Simulation summary

* ZrIr2 (I-42d), no spin: DFT-r2SCAN density 15.75 g/cm³, cohesive energy 7.44 eV/atom, states at Fermi level 0.904 per eV per atom
* HfV2 (I4_1/amd): DFT-r2SCAN density 9.26 g/cm³, energy above competing phases 29 meV/atom, cohesive energy 5.21 eV/atom, states at Fermi level 1.23 per eV per atom; vs measured: HfV2 (Laves C15, Fd-3m): density 9.3 g/cm³
* CsIrGe (P6_3/mmc): DFT-r2SCAN density 7.40 g/cm³, energy above competing phases 295 meV/atom, cohesive energy 3.94 eV/atom, states at Fermi level 0.46 per eV per atom
* La2CuSi2 (Cmcm): DFT-PBEsol density 5.94 g/cm³, states at Fermi level 0.83 per eV per atom
* TaWSi4 (P6422): DFT-r2SCAN density 9.54 g/cm³, energy above competing phases 42 meV/atom, cohesive energy 6.11 eV/atom, states at Fermi level 0.22 per eV per atom
* NiIr2Zn (P4/mmm): DFT-r2SCAN density 16.01 g/cm³, cohesive energy 5.09 eV/atom, states at Fermi level 1.074 per eV per atom
* antiperovskite Ca3AuN: DFT-PBE density 4.86 g/cm³, energy above competing phases 21 meV/atom, cohesive energy 3.56 eV/atom, states at Fermi level 0.51 per eV per atom
* AsClF4 (Imm2): r2SCAN+rVV10 density 2.85 g/cm³, energy above competing phases 53 meV/atom, cohesive energy 3.24 eV/atom